Simulation summary

At the DFT-r2SCAN level, NbAu3 in Pmmn shows a density of 16.34 g/cm³, a mean distance to the nearest neighbour of 2.804 Å, a lattice constant a of 4.726 Å, a lattice constant b of 6.109 Å, a lattice constant c of 4.814 Å and a mean distance from the Nb site to its 12 nearest neighbours of 2.905 Å.
According to DFT-r2SCAN, Pb1 Pd7 Sb2 in #69 has a density of 10.83 g/cm³, a mean distance to the nearest neighbour of 2.704 Å, a lattice constant a of 5.737 Å, a lattice constant b of 5.739 Å, a lattice constant c of 22.27 Å and a mean distance from the Sb site to its 8 nearest neighbours of 2.674 Å.
According to r2SCAN+rVV10, Br4 Cd1 Ti2 in #12 has a density of 4.517 g/cm³, a mean distance to the nearest neighbour of 2.710 Å, a lattice constant a of 18.65 Å, a lattice constant b of 3.380 Å, a lattice constant c of 6.157 Å and a β of the conventional cell of 90.85 °.
At the DFT-r2SCAN level, Ca1 Cu2 Ge1 S2 Te2 in #1 shows a density of 4.782 g/cm³, a mean distance to the nearest neighbour of 2.411 Å, a lattice constant a of 5.908 Å, a lattice constant b of 6.137 Å, a lattice constant c of 6.446 Å and a mean distance from the Ca site to its 4 nearest neighbours of 2.947 Å.
At the r2SCAN+rVV10 level, Se4 V1 W1 in #35 shows a density of 7.389 g/cm³, a mean distance to the nearest neighbour of 2.495 Å, a lattice constant a of 3.326 Å, a lattice constant b of 12.96 Å, a lattice constant c of 5.744 Å and a mean distance from the V site to its 6 nearest neighbours of 2.491 Å.
At the DFT-r2SCAN level, Ir1 Mo4 Rh1 Ta1 W1 in #25 shows a density of 13.89 g/cm³, a mean distance to the nearest neighbour of 2.558 Å, a lattice constant a of 4.971 Å, a lattice constant b of 4.972 Å, a lattice constant c of 5.048 Å and a mean distance from the Rh site to its 12 nearest neighbours of 2.795 Å.
At the HSE06+D3 level, C5H8NO3PTe in #14 shows a density of 2.163 g/cm³, a mean distance to the nearest neighbour of 1.176 Å, a lattice constant a of 8.395 Å, a lattice constant b of 11.35 Å, a lattice constant c of 9.311 Å and a β of the conventional cell of 91.71 °.
At the DFT-r2SCAN level, Ge1 Si2 in #180 shows a density of 4.397 g/cm³, a mean distance to the nearest neighbour of 2.685 Å, a lattice constant a of 4.904 Å, a lattice constant c of 7.008 Å and a mean distance from the Ge site to its 10 nearest neighbours of 2.802 Å.
According to DFT-r2SCAN, Ga1 Ir1 in #62 has a density of 14.41 g/cm³, a mean distance to the nearest neighbour of 2.521 Å, a lattice constant a of 5.391 Å, a lattice constant b of 4.030 Å, a lattice constant c of 5.559 Å and a mean distance from the Ga site to its 6 nearest neighbours of 2.578 Å.
According to DFT-r2SCAN, MoCoGaC in P-6m2 has a density of 8.333 g/cm³, a mean distance to the nearest neighbour of 2.150 Å, a lattice constant a of 2.990 Å, a lattice constant c of 12.18 Å and a shortest distance from Mo to another atom of 2.127 Å.
At the DFT-r2SCAN level, Al4 Cu1 Ru3 in #10 shows a density of 7.351 g/cm³, a mean distance to the nearest neighbour of 2.543 Å, a lattice constant a of 4.116 Å, a lattice constant b of 3.040 Å, a lattice constant c of 8.620 Å and a β of the conventional cell of 96.31 °.
According to DFT-r2SCAN, Cu1 K4 P2 in #166 has a density of 2.013 g/cm³, a mean distance to the nearest neighbour of 2.822 Å, a lattice constant a of 5.541 Å, a lattice constant c of 26.23 Å and a mean distance from the Cu site to its 2 nearest neighbours of 2.149 Å.
At the DFT-r2SCAN level, ordered LaGaZn0.5Cd0.5 in #164 shows a density of 6.693 g/cm³, a mean distance to the nearest neighbour of 2.880 Å, a lattice constant a of 4.613 Å, a lattice constant c of 16.02 Å and a mean distance from the Ga site to its 3 nearest neighbours of 2.664 Å.
According to r2SCAN+rVV10, In4BN4As in R3m has a density of 6.292 g/cm³, a mean distance to the nearest neighbour of 2.068 Å, a lattice constant a of 3.268 Å, a lattice constant c of 51.43 Å and a mean distance from the In site to its first shell of neighbours of 2.109 Å.
At the DFT-r2SCAN level, Al6 Cu1 Rh1 in #187 shows a density of 4.492 g/cm³, a mean distance to the nearest neighbour of 2.482 Å, a lattice constant a of 4.296 Å, a lattice constant c of 7.594 Å and a mean distance from the Rh site to its 11 nearest neighbours of 2.663 Å.
According to DFT-HSE06, AgZn2GaS2Se2 in Cm has a density of 4.885 g/cm³, a mean distance to the nearest neighbour of 2.369 Å, a lattice constant a of 14.59 Å, a lattice constant b of 3.946 Å, a lattice constant c of 7.011 Å and a β of the conventional cell of 116.7 °.